Simulation summary

compound  space group  case  functional  remark  result
Sc2In3Ga2N7  I4mm, no. 107  at 6 GPa  PBEsol  -  mean density of states in a window of roughly ±0.4 eV centred on EF 0.083 states/eV per atom
Ta8Ru3In  P4/mmm, no. 123  -  BEEF-vdW  -  mean density of states in a window of roughly ±0.4 eV centred on EF 0.911 states/eV per atom
Mo2SbTe3  P-3m1, no. 164  -  BEEF-vdW  -  mean density of states in a window of roughly ±0.4 eV centred on EF 0.790 states/eV per atom
BaPtSn  P2_13, no. 198  -  SG4  -  mean density of states in a window of roughly ±0.4 eV centred on EF 0.328 states/eV per atom
Pb5SnS5Te  P3m1, no. 156  -1% biaxial strain in the (0001) plane  LDA  -  mean density of states in a window of roughly ±0.4 eV centred on EF 0.065 states/eV per atom
MnPd10  C2/m  -  WC  -  mean density of states in a window of roughly ±0.4 eV centred on EF 1.408 states/eV per atom; spin polarization ratio near the Fermi energy 8.45 %; highest spin magnetic moment among all atomic sites 3.814 Bohr magnetons
NbMoSeTe3  P-6m2, no. 187  -  LAK  -  mean density of states in a window of roughly ±0.4 eV centred on EF 0.525 states/eV per atom
Ni5Cu3In4  P3m1, no. 156  at 16 GPa  SCAN  -  mean density of states in a window of roughly ±0.4 eV centred on EF 0.481 states/eV per atom
Nb2W4C3N3  P3m1, no. 156  -  r²SCAN  -  mean density of states in a window of roughly ±0.4 eV centred on EF 0.249 states/eV per atom; GH 227.0 GPa; VRH-averaged elastic modulus E 563.5 GPa; elastic tensor component C11 652.1 GPa; elastic tensor component C12 230.2 GPa; elastic tensor component C13 172.6 GPa
Mo2Pd3Au3  Pmmn, no. 59  -  SOGGA11  -  mean density of states in a window of roughly ±0.4 eV centred on EF 1.116 states/eV per atom; highest spin magnetic moment among all atomic sites 0.000 Bohr magnetons
dicobalt germanide (Co2Ge)  Pnma, no. 62  spins ferromagnetic  HSE06  -  mean density of states in a window of roughly ±0.4 eV centred on EF 0.196 states/eV per atom; spin polarization ratio near the Fermi energy 20.68 %; highest spin magnetic moment among all atomic sites 1.603 Bohr magnetons
V2Sn2S7Se  P3m1, no. 156  at 1 GPa  LDA  doubtful: the average over energy may be far from the value at the Fermi level itself, and can even change the other way  mean density of states in a window of roughly ±0.4 eV centred on EF 0.463 states/eV per atom
W2V2STe7  P3m1, no. 156  +1% biaxial strain in the (0001) plane  TM  -  mean density of states in a window of roughly ±0.4 eV centred on EF 0.300 states/eV per atom; spin polarization ratio near the Fermi energy -8.96 %; highest spin magnetic moment among all atomic sites 0.974 Bohr magnetons
Nb2MoIr3Co6  Pmmm  +1.2% biaxial strain in the (001) plane  r²SCAN  doubtful: the cells may be in different spin or electronic states, so their differences needn't come from the stated change  mean density of states in a window of roughly ±0.4 eV centred on EF 0.623 states/eV per atom; spin polarization ratio near the Fermi energy -24.32 %; highest spin magnetic moment among all atomic sites 1.311 Bohr magnetons
TaSn3Se8  P-3m1, no. 164  -  rev-vdW-DF2  -  mean density of states in a window of roughly ±0.4 eV centred on EF 0.241 states/eV per atom
ZrMn6GaSn5  P-6m2  -  r²SCAN  -  mean density of states in a window of roughly ±0.4 eV centred on EF 0.656 states/eV per atom; spin polarization ratio near the Fermi energy -37.17 %; GH 54.88 GPa; VRH-averaged elastic modulus E 132.5 GPa; elastic tensor component C11 145.7 GPa; elastic tensor component C12 34.05 GPa
FeAg9Zn2  P4/mmm  on the lattice of FePd9Zn2  PBEsol  -  mean density of states in a window of roughly ±0.4 eV centred on EF 0.545 states/eV per atom; spin polarization ratio near the Fermi energy -44.80 %; highest spin magnetic moment among all atomic sites 2.815 Bohr magnetons
TeSe2  Pa-3, no. 205  -  r2SCAN+D3(BJ)  -  mean density of states in a window of roughly ±0.4 eV centred on EF 0.315 states/eV per atom; relative energy E_rel (reference: P41212 structure) 63.10 meV/atom
NbSn4S6Se4  P3m1, no. 156  -  r2SCAN+D3(BJ)-ATM+SOC  -  mean density of states in a window of roughly ±0.4 eV centred on EF 0.171 states/eV per atom
Sc4Mn2Fe2Si3Ge  Pm, no. 6  -3% biaxial strain in the (010) plane  HSE12  -  mean density of states in a window of roughly ±0.4 eV centred on EF 0.286 states/eV per atom; spin polarization ratio near the Fermi energy -38.12 %; highest spin magnetic moment among all atomic sites 4.010 Bohr magnetons
W4BC  P2/c  -0.75% biaxial strain in the (100) plane  r²SCAN  -  mean density of states in a window of roughly ±0.4 eV centred on EF 0.418 states/eV per atom; strain energy Es 2.464 meV/atom; half-trace of the in-plane stress tensor (compression negative) -3.924 GPa
MgVO3  R-3  no spin  r²SCAN  -  mean density of states in a window of roughly ±0.4 eV centred on EF 0.778 states/eV per atom
V2PdCuS4  P312, no. 149  -  r²SCAN  -  mean density of states in a window of roughly ±0.4 eV centred on EF 0.492 states/eV per atom
silver bismuth telluride (AgBiTe2)  P4/mmm, no. 123  -  r2SCAN+rVV10  -  mean density of states in a window of roughly ±0.4 eV centred on EF 0.431 states/eV per atom; relative energy E_rel (reference: R3m structure) -77.36 meV/atom